Simulation summary

In experiments on CoSi2 (Fm-3m), the formation enthalpy is -24.6 kcal/mol (298 K). cobalt disilicide (space group Fm-3m, cubic) was studied in PBEsol on rescaled r2SCAN geometries, where its energy of formation equals -0.58 eV per atom.